DFT results

compound & symmetry & system & theory & remark & result \\
\hline
Ca$_2$FeScO$_6$ & P2$_1$/c & - & r2SCAN+U & - & shear modulus 92 GPa; Young's modulus 232 GPa \\
CuV2O6 & P-1 & - & r2SCAN+U & - & density 4.15 g/cm³; energy above competing phases 41 meV/atom \\
Ga$_4$GeSb$_2$Te & I$\bar{4}$2m & - & the study of doping limits (r2SCAN+rVV10, against HSE06's band edges) & - & n-type doping limit below the conduction-band bottom 0.57 eV; p-type doping limit above the valence-band top -0.05 eV; lower doping limit -0.05 eV \\
ZnMo2O4 & C2/c & - & r²SCAN & - & largest atomic moment 0.76 μB; magnetisation 0.00 T; lead of parallel spins over the best other order -76 meV per magnetic atom \\
ZnBeS$_2$ & Pca2$_1$ & - & r²SCAN & - & formation energy -1.09 eV per atom \\
Ta2TcB2 & Pnnm & (221) surface & RPBE & on (221), next to Ta and Tc, at a higher saddle than the lowest, with the bond at 1.20 Å & transition-state energy for splitting N2 in RPBE -0.21 eV \\
Ta$_6$Ir$_5$Pt$_2$Sn$_4$Sb$_3$ & C2 & - & r²SCAN & - & net magnetic moment 0.00 μB per atom \\
Sn$_3$Te$_4$ & R$\bar{3}$m & - & r2SCAN+rVV10 & - & formation energy -0.25 eV per atom \\
Na$_2$ZrAl$_5$Si$_2$ & I4/mmm & - & r2SCAN+rVV10 & - & net magnetic moment 0.00 μB per atom \\
ZnInI3 & Pmma & - & r2SCAN+rVV10 & - & formation energy -0.58 eV per atom \\
Mg3Be12Al2N12 & P-31m & - & r²SCAN & - & density 3.11 g/cm³; energy above competing phases 76 meV/atom; cohesive energy 5.17 eV/atom \\
Rh$_4$CdZnTe$_2$ & I4/mmm & - & r²SCAN & - & theoretical band gap 0.00 eV \\
CsKBiS$_2$ & Pc & - & r2SCAN+rVV10 & - & volume 36.2 Å³ per atom \\
CaPd4Al & Cmmm & (100) surface & r²SCAN & - & work function 4.08 eV \\
FeCo$_2$Si$_3$ & P2$_1$2$_1$2$_1$ & (301) face & r²SCAN & - & surface energy 2.07 J/m² \\
PtGa & P213 & (100) surface, slab: large & RPBE & - & adsorption energy of H by RPBE -0.10 eV; adsorption energy of S by RPBE -0.53 eV; adsorption energy of H less that of S by RPBE 0.43 eV \\
Fe$_2$Pd$_5$Pt$_2$ & C2/m & - & r²SCAN & - & density 13.11 g/cm³; energy above competing phases -7 meV/atom; cohesive energy 4.78 eV/atom; states at Fermi level 0.47 per eV per atom \\
ZnSnSbAs & Cc & - & r2SCAN+rVV10 & - & volume 27.9 Å³ per atom \\
Ba$_2$TiO$_4$ (barium orthotitanate) & Fmm2 & - & HSE06 & - & theoretical least direct gap 3.82 eV; theoretical band gap with spin-orbit coupling 3.62 eV \\
Cd$_{16}$Zn$_{15}$InNTe$_{31}$ & Cm & - & HSEsol & - & formation energy -0.51 eV per atom \\
Mg$_2$RhSnSbO$_8$ & C2 & - & HSE06 & - & volume 11.7 Å³ per atom \\
cubic SrVO3 & Pm-3m & - & r²SCAN & - & largest atomic moment 0.82 μB; magnetisation 0.21 T; size of the spin polarisation at Fermi level 99 %; lead of parallel spins over the best other order 4.2 meV per magnetic atom \\
Zr6Pd2Au & I4/mmm & (001) surface & r²SCAN & - & surface energy 1.53 J/m² \\
Zn$_2$GeS$_4$ & I$\bar{4}$2m & - & r²SCAN & - & net magnetic moment 0.00 μB per atom \\